First-principles data

isolated neutral Se–Sr atom pair, state: lowest found, energy reference: free atoms by scalar-relativistic MP2 (remark: not checked against measurements; less sure, as one determinant describes the pair poorly) → interatomic potential at 1.4 Å 35.58 eV
bcc cesium by r2SCAN + Boltzmann transport with electron-phonon scattering (remark: this method missed its lab check on Hall coefficients for a constant mean free path) → ordinary low-field Hall coefficient RH at 295 K (negative for electrons) -7.47 ×10⁻¹⁰ m³/C, 295 K carrier Hall mobility (phonon scattering only) 80 cm² V⁻¹ s⁻¹
Pca2₁ Hf₀.₅Zr₀.₅O₂ with 6.25% Ti on the cation sites, biaxially strained (+1%) (001) film, single Hf₁₅Zr₁₅Ti₂O₆₄ SQS, coherent polarization reversal through the tetragonal structure by GGA-PBEsol (remark: not checked against measurements; the tetragonal structure is distorted) → end-point energy difference of the switching path (final minus initial) at fixed dopant arrangement 2.2 meV per formula unit, ferroelectric polarization Ps along c, half of the total reversal 2P_s 49.5 μC/cm2
O₂/In₀.₅Ga₀.₅As(110) adsorption system with a bare substrate, molecular adsorbate, areal density 0.69 nm⁻² by r2SCAN+rVV10 (remark: the alloy is an ordered stand-in; a bond of the surface opens) → shortest O-In bond length between adsorbate and surface 2.39 angstrom, shortest O-Ga bond length between adsorbate and surface 1.91 angstrom, shortest O-As bond length between adsorbate and surface 1.86 angstrom, maximum change in O–O bond length upon adsorption 0.294 angstrom
amorphous In-Ga-Zn oxide (In:Ga:Zn = 1:1:2), Zn atom (bonded to 4 O at 1.91 to 2.03 Å), defect-free, quenched sample 3 by LAK on r2SCAN geometries (remark: such values missed their lab check; a learned potential made the glass) → C_Q (e²qQ/h) of ⁶⁷Zn 15.5 MHz
monoclinic ZrO₂(-111), hydroxylated (4.5 bridging OH per nm²), reaction O-H* + HfCl4 → O-HfCl3* + HCl at a full inhibitor layer of butanethiol (bound by BuSH + OH* → C4H9S* + H2O; 3.0 per nm²), 1.33 nm² supercell, gas pressure 10 Pa by transition-state theory on ωB97M-V//r2SCAN+rVV10 (remark: not checked against measurements; from a constrained structure, not a true saddle; the products lie above the transition state; with estimated vibrations) → Arrhenius activation energy at 250 °C, relative to the adsorbed state 1.28 eV, log10 of the forward rate constant from the adsorbed state (s⁻¹) at 250 °C 0.8, decadic logarithm of the reaction probability per incident molecule at 250 °C 0.0
amorphous In-Ga-Zn oxide (In:Ga:Zn = 5:1:6), O atom (bonded to 2 In, 1 Ga and 1 Zn; 2.56 Å from the defect) at an O vacancy holding one H (charge +1; as H on metal; the missing O was bonded to 1 In, 1 Ga and 2 Zn; nearest metals Ga at 1.8 Å, Zn at 2.0 Å, In at 2.1 Å, Zn at 2.7 Å and Zn at 3.0 Å) by LAK on r2SCAN geometries (remark: such values missed their lab check; a learned potential made the glass) → ¹⁷O C_Q -1.82 MHz
Gd-substituted polar orthorhombic ZrO₂ with Gd on 6.25% of cation sites and 1.56% of the O sites vacant to compensate it, film orientation (111), biaxial strain +2%, alloy model: one Zr₃₀Gd₂O₆₃ SQS, domain state: single, tensor axes: 1 = long axis, 3 = P direction from the fluorite reference by LDA (remark: not checked against measurements; functionals disagree widely) → piezoelectric tensor element e33 -0.23 C m⁻²
O-site N in amorphous In-Zn mixed oxide ([In]:[Zn] = 1:1), on the O site with neighbors Zn (1.93 Å), Zn (1.95 Å), In (2.05 Å) and Zn (2.18 Å) in the pristine host by HSE06 (relaxed in HSE06) (remark: a learned potential made the glass; not checked against measurements, and a related check on crystals missed; one site in one model) → reaction energy ΔE for V_O (charge 0) + ½N₂ → filled site (charge -1) with EF at the conduction band minimum (negative if favourable) 1.43 eV, reaction energy ΔE for V_O (charge +2) + ½N₂ → filled site (charge -1) with EF at the conduction band minimum (negative if favourable) 1.78 eV
bond scission of adsorbed SiHCl₃ that gives SiCl₃* and H* on rhodium (111) by RPBE//rev-vdW-DF2 (remark: not checked against measurements) → surface reaction energy ΔE, each adsorbate in its own cell -1.54 eV
W(110) (clean surface), (cyclopentadienyl)tris(dimethylamido)hafnium adsorbed on a full inhibitor layer of butanoic acid (bound by nPrCOOH → C4H7O* + O* + ½ H2; 4.0 per nm²), less one molecule per cell,, A = 1.48 nm² per cell by r2SCAN+rVV10 → closest approach of the molecule's C to any surface W atom 2.25 angstrom, precursor Hf height relative to the top of the undisturbed layer (highest heavy atom) -1.0 angstrom, net charge of the adsorbed molecule by Bader charge analysis -0.65 e
clean Si(100)-p(2×2) surface with asymmetric dimers, Si atom (in SiH3; bonded to 3 H, and to Si of the surface) of reacted SiH3(NEt2) (split into SiH3 (on Si) and C4H10N (on Si)), coverage 0.85 × 10¹⁴ cm⁻² by r2SCAN on r2SCAN+rVV10 geometries (remark: other products may be lower) → ground-state Bader charge of Si 1.94 e, QTAIM charge of Si in the presence of the core hole, including the hole's charge 0.84 e, adsorbate Bader electron gain in the core-hole state (overstates charge transfer) 0.86